Computed values

With PBEsol on HSE06 geometries, we obtain for a defect pair of a N vacancy and Si at the Al position (V_{N}–Si_{Al}) in AlN (aluminium nitride) (charge +1, spin 1/2, about Cs symmetry, nucleus: N with 1 Si at 1.80 Å and 3 Al at 1.91 to 1.94 Å, 1.8 Å from the atom with the most spin) a ¹⁴N Fermi contact hyperfine constant of 18.0 MHz, a nitrogen-14 anisotropic hyperfine parameter (A∥ − a)/2 of 2.28 MHz, a ¹⁴N quadrupole coupling constant e²qQ/h of 0.91 MHz and a N↑ − N↓ in the atom's Voronoi cell of 0.051 electrons.